Calculated properties

Mg3HfAu4 [P4/mmm], (110) surface, 11.4 Å film | r2SCAN | ⟨dNN⟩ 2.809 Å | film thickness t from the outermost nuclear positions 9.383 Å | shortest interatomic contact 2.750 Å
Ga₃GeY₅ [Cm] | r2SCAN | formation enthalpy -0.76 eV atom⁻¹